Computed values

r2SCAN+rVV10 gives a parallel-plate capacitor of wurtzite-type Al0.67Sc0.33N(0001) with both Al(111) plates grounded (8 cation planes thick, ordered alloy with zigzag chains of the rarer cation, fcc Al strained to fit the film, abrupt single-domain model, with 1/3 N removed for each outermost cation at its top interface, polarized toward the top interface) (remark: not checked against measurements) a mean out-of-plane polar cation-anion offset in the bulk of 0.50 Å.

r2SCAN+rVV10 predicts that a shorted capacitor of polar (Pca21) Hf0.5Zr0.5O2 (001) between N-ended MoN(0001) electrodes (8 cation planes thick, ordered alloy, NiAs-type MoN strained to fit the film, abrupt single-domain model, polarization counted from cubic fluorite) (remark: not checked against measurements) has a mean out-of-plane polar cation-anion offset in the bulk of 0.29 Å.

r2SCAN+rVV10 predicts that a parallel-plate capacitor of wurtzite-type AlN(0001) with both Pt(110) plates grounded (8-cation-plane slab, fcc Pt epitaxially strained to the slab, atomically abrupt contacts, no domain walls) (remark: not checked against measurements) has a mean out-of-plane polar cation-anion offset in the bulk of 0.59 Å.

r2SCAN+rVV10 gives a parallel-plate capacitor of wurtzite-type AlN(0001) with both Al(111) plates grounded (6-cation-plane slab, fcc Al epitaxially strained to the slab, atomically abrupt contacts, no domain walls) (remark: not checked against measurements) a mean out-of-plane polar cation-anion offset in the bulk of 0.59 Å.

r2SCAN+rVV10 predicts that a shorted capacitor of wurtzite Al0.67Sc0.33N (0001) between V-ended VN(111) electrodes (8 cation planes thick, ordered alloy with zigzag chains of the rarer cation, rock-salt VN strained to fit the film, abrupt single-domain model) (remark: not checked against measurements) has a mean out-of-plane polar cation-anion offset in the bulk of 0.50 Å.